Computed values

We ran HSE06 on a WPt5Zn4(1 0 1) slab (P4/mmm) (film thickness 8.3 Å) and found that its WF is 4.9 eV.